* Sc6Sb5Te(010) surface in C2/m, #12, thickness t = 6.2 Å: DFT (r2SCAN) mean nearest-neighbour distance 2.878 angstrom, distance between the top and bottom atomic planes of the slab 4.440 angstrom, shortest nearest-neighbor distance 2.806 angstrom
* Ti2NbCo3 in Imma: DFT (LDA) (remark: doubtful: it includes the strain energy of another functional's geometry) E_form -0.4 eV atom⁻¹
* Zn2HgSSe2(100) surface in I-4m2, #119, thickness t = 8.0 Å: hybrid DFT (HSE06) mean nearest-neighbour distance 2.403 angstrom, distance between the top and bottom atomic planes of the slab 6.641 angstrom, shortest nearest-neighbor distance 2.286 angstrom
* calcium metavanadate in C2/m, #12, substitutional Sn impurity at the vanadium site (Sn(V)), 1/6 substitution: DFT (PBEsol) total magnetization of the cell 1 μB, largest single-site spin moment (m_max) 0.663 μB
* CdCaBaSb2(100) surface in Cmc21, #36, thickness t = 9.4 Å: hybrid DFT (HSE06) mean nearest-neighbour distance 3.009 angstrom, distance between the top and bottom atomic planes of the slab 7.482 angstrom, shortest nearest-neighbor distance 2.798 angstrom
* YAgSnTe3 in P21/m, (010) surface, 8.5 Å film: DFT (LDA) IP 5.3 eV
* In4Cu3Ni5 in P3m1, #156, substitutional Pd impurity at the Cu site (Pd(Cu)) (next to 5 In and 9 Ni), 1/9 substitution: HSEsol density of states within about 0.4 eV of the Fermi energy 0.369 states/eV per atom
* Pt4Rh7Ru in P-3m1, #164: DFT (PBEsol) E_form 0.0 eV atom⁻¹
* Ba6MoW3O18 in R3: PET-OMAD-S (machine-learned potential) atomic volume 15 Å^3/atom
* gadolinium indate in P63cm, #185: OFR2 largest single-site spin moment (m_max) 6.645 μB
* Cu2AgRu, (11-20) thin film, ~8 Å thick, outermost Ag replaced by Rh: HISS calculated band gap 0.0 eV
* SrGeF6 in Fm-3m, (001) surface, 12.6 Å film: hybrid DFT (HSE06) calculated band gap 8.2 eV